Calculated properties

| crystal | symmetry | system | method | relative change in ρ at one-tenth of the assumed scattering rate [%] | paramagnetic DMFT electronic thermal conductivity at 600 K [W/(m·K)] |
|---|---|---|---|---|---|
| VO (vanadium monoxide) | R-3, No. 148 | double counting: following, bands: r2scan, kelvin: 600 | r2SCAN+DMFT at 600 K | 23 | 3.8 |